We ran binary-encounter-Bethe (BEB) theory on G0W0 levels//ωB97X-D3(BJ) on gaseous Sb(SH)3 (name: tris(sulfanyl)antimony) (remark: not checked against measurements) and found that its electron-impact total ionization cross section (TICS) at 70 eV is 17.7 Å², its electron-impact total ionization cross section (TICS) at 100 eV is 16.3 Å², its electron-impact total ionization cross section (TICS) at 200 eV is 11.9 Å², its electron-impact total ionization cross section (TICS) at 500 eV is 6.54 Å² and its electron-impact total ionization cross section (TICS) at 1000 eV is 3.85 Å². We ran binary-encounter-Bethe (BEB) theory on G0W0 levels//ωB97X-D3(BJ) on gaseous OsO3F (name: fluorotrioxoosmium) (remark: not checked against measurements) and found that its electron-impact total ionization cross section (TICS) at 70 eV is 9.56 Å², its electron-impact total ionization cross section (TICS) at 100 eV is 9.98 Å², its electron-impact total ionization cross section (TICS) at 200 eV is 8.84 Å², its electron-impact total ionization cross section (TICS) at 500 eV is 5.67 Å² and its electron-impact total ionization cross section (TICS) at 1000 eV is 3.57 Å². We ran binary-encounter-Bethe (BEB) theory on G0W0 levels//ωB97X-D3(BJ) on gaseous Mo(CO)6 (name: hexacarbonylmolybdenum) (remark: not checked against measurements) and found that its electron-impact total ionization cross section (TICS) at 70 eV is 23.2 Å², its electron-impact total ionization cross section (TICS) at 100 eV is 23.5 Å², its electron-impact total ionization cross section (TICS) at 200 eV is 19.8 Å², its electron-impact total ionization cross section (TICS) at 500 eV is 12.2 Å² and its electron-impact total ionization cross section (TICS) at 1000 eV is 7.56 Å². When gaseous ZnEt(iPr) (name: ethyl(isopropyl)zinc) is calculated with binary-encounter-Bethe (BEB) theory on G0W0 levels//ωB97X-D3(BJ) (remark: not checked against measurements), the electron-impact total ionization cross section (TICS) at 70 eV is 18.4 Å², the electron-impact total ionization cross section (TICS) at 100 eV is 18.0 Å², the electron-impact total ionization cross section (TICS) at 200 eV is 14.6 Å², the electron-impact total ionization cross section (TICS) at 500 eV is 8.94 Å² and the electron-impact total ionization cross section (TICS) at 1000 eV is 5.56 Å². When gaseous VCl3(NMe2) (name: trichloro(dimethylamido)vanadium) is calculated with binary-encounter-Bethe (BEB) theory on G0W0 levels//ωB97X-D3(BJ) (remark: not checked against measurements), the electron-impact total ionization cross section (TICS) at 70 eV is 22.0 Å², the electron-impact total ionization cross section (TICS) at 100 eV is 21.3 Å², the electron-impact total ionization cross section (TICS) at 200 eV is 16.9 Å², the electron-impact total ionization cross section (TICS) at 500 eV is 9.92 Å² and the electron-impact total ionization cross section (TICS) at 1000 eV is 6.01 Å². When gaseous RuCpEt(CO)2 (name: dicarbonyl(cyclopentadienyl)(ethyl)ruthenium) is calculated with binary-encounter-Bethe (BEB) theory on G0W0 levels//ωB97X-D3(BJ) (remark: not checked against measurements), the electron-impact total ionization cross section (TICS) at 70 eV is 30.4 Å², the electron-impact total ionization cross section (TICS) at 100 eV is 29.8 Å², the electron-impact total ionization cross section (TICS) at 200 eV is 24.0 Å², the electron-impact total ionization cross section (TICS) at 500 eV is 14.3 Å² and the electron-impact total ionization cross section (TICS) at 1000 eV is 8.73 Å². We ran binary-encounter-Bethe (BEB) theory on G0W0 levels//ωB97X-D3(BJ) on gaseous SbFCl (name: chlorofluoroantimony) (remark: not checked against measurements) and found that its electron-impact total ionization cross section (TICS) at 70 eV is 8.73 Å², its electron-impact total ionization cross section (TICS) at 100 eV is 8.43 Å², its electron-impact total ionization cross section (TICS) at 200 eV is 6.64 Å², its electron-impact total ionization cross section (TICS) at 500 eV is 3.89 Å² and its electron-impact total ionization cross section (TICS) at 1000 eV is 2.36 Å². When gaseous SI (name: sulfur monoiodide) is calculated with binary-encounter-Bethe (BEB) theory on G0W0 levels//ωB97X-D3(BJ) (remark: not checked against measurements), the electron-impact total ionization cross section (TICS) at 70 eV is 9.22 Å², the electron-impact total ionization cross section (TICS) at 100 eV is 8.43 Å², the electron-impact total ionization cross section (TICS) at 200 eV is 6.12 Å², the electron-impact total ionization cross section (TICS) at 500 eV is 3.35 Å² and the electron-impact total ionization cross section (TICS) at 1000 eV is 1.97 Å². We ran binary-encounter-Bethe (BEB) theory on G0W0 levels//ωB97X-D3(BJ) on gaseous P(iPr)Cl2 (name: dichloro(isopropyl)phosphine) (remark: not checked against measurements) and found that its electron-impact total ionization cross section (TICS) at 70 eV is 19.1 Å², its electron-impact total ionization cross section (TICS) at 100 eV is 18.3 Å², its electron-impact total ionization cross section (TICS) at 200 eV is 14.1 Å², its electron-impact total ionization cross section (TICS) at 500 eV is 8.06 Å² and its electron-impact total ionization cross section (TICS) at 1000 eV is 4.83 Å². We ran binary-encounter-Bethe (BEB) theory on G0W0 levels//ωB97X-D3(BJ) on gaseous P(SMe)3 (name: tris(methanethiolato)phosphine) (remark: not checked against measurements) and found that its electron-impact total ionization cross section (TICS) at 70 eV is 25.8 Å², its electron-impact total ionization cross section (TICS) at 100 eV is 24.2 Å², its electron-impact total ionization cross section (TICS) at 200 eV is 18.2 Å², its electron-impact total ionization cross section (TICS) at 500 eV is 10.2 Å² and its electron-impact total ionization cross section (TICS) at 1000 eV is 6.09 Å². We ran binary-encounter-Bethe (BEB) theory on G0W0 levels//ωB97X-D3(BJ) on gaseous Ta(OEt)5 (name: pentaethoxotantalum) (remark: not checked against measurements) and found that its electron-impact total ionization cross section (TICS) at 70 eV is 43.7 Å², its electron-impact total ionization cross section (TICS) at 100 eV is 43.1 Å², its electron-impact total ionization cross section (TICS) at 200 eV is 34.9 Å², its electron-impact total ionization cross section (TICS) at 500 eV is 20.8 Å² and its electron-impact total ionization cross section (TICS) at 1000 eV is 12.7 Å². We ran binary-encounter-Bethe (BEB) theory on G0W0 levels//ωB97X-D3(BJ) on gaseous RuI(CO) (name: carbonyliodoruthenium) (remark: not checked against measurements; a ground state's spin is unsure) and found that its electron-impact total ionization cross section (TICS) at 70 eV is 14.5 Å², its electron-impact total ionization cross section (TICS) at 100 eV is 13.8 Å², its electron-impact total ionization cross section (TICS) at 200 eV is 10.8 Å², its electron-impact total ionization cross section (TICS) at 500 eV is 6.34 Å² and its electron-impact total ionization cross section (TICS) at 1000 eV is 3.84 Å². We ran binary-encounter-Bethe (BEB) theory on G0W0 levels//ωB97X-D3(BJ) on gaseous InCpCl2 (name: dichloro(cyclopentadienyl)indium) (remark: not checked against measurements) and found that its electron-impact total ionization cross section (TICS) at 70 eV is 22.6 Å², its electron-impact total ionization cross section (TICS) at 100 eV is 21.9 Å², its electron-impact total ionization cross section (TICS) at 200 eV is 17.3 Å², its electron-impact total ionization cross section (TICS) at 500 eV is 10.2 Å² and its electron-impact total ionization cross section (TICS) at 1000 eV is 6.23 Å². We ran binary-encounter-Bethe (BEB) theory on G0W0 levels//ωB97X-D3(BJ) on gaseous SbH3 (name: antimony trihydride) (remark: not checked against measurements) and found that its electron-impact total ionization cross section (TICS) at 70 eV is 6.17 Å², its electron-impact total ionization cross section (TICS) at 100 eV is 5.58 Å², its electron-impact total ionization cross section (TICS) at 200 eV is 3.98 Å², its electron-impact total ionization cross section (TICS) at 500 eV is 2.15 Å² and its electron-impact total ionization cross section (TICS) at 1000 eV is 1.26 Å². When gaseous RuCl(CO)3 (name: tricarbonylchlororuthenium) is calculated with binary-encounter-Bethe (BEB) theory on G0W0 levels//ωB97X-D3(BJ) (remark: not checked against measurements), the electron-impact total ionization cross section (TICS) at 70 eV is 18.1 Å², the electron-impact total ionization cross section (TICS) at 100 eV is 18.0 Å², the electron-impact total ionization cross section (TICS) at 200 eV is 14.9 Å², the electron-impact total ionization cross section (TICS) at 500 eV is 9.04 Å² and the electron-impact total ionization cross section (TICS) at 1000 eV is 5.56 Å². When gaseous Sc(NH2)3 (name: triamidoscandium) is calculated with binary-encounter-Bethe (BEB) theory on G0W0 levels//ωB97X-D3(BJ) (remark: not checked against measurements), the electron-impact total ionization cross section (TICS) at 70 eV is 13.1 Å², the electron-impact total ionization cross section (TICS) at 100 eV is 12.8 Å², the electron-impact total ionization cross section (TICS) at 200 eV is 10.2 Å², the electron-impact total ionization cross section (TICS) at 500 eV is 6.06 Å² and the electron-impact total ionization cross section (TICS) at 1000 eV is 3.68 Å².